Computed values

With r²SCAN, we obtain for Ag4B3C (P-6m2, no. 187) (remark: doubtful: the cell and its end members may not have kept one structure) an energy of mixing from AgB and AgC in the P63/mmc structure of -42.61 meV/atom.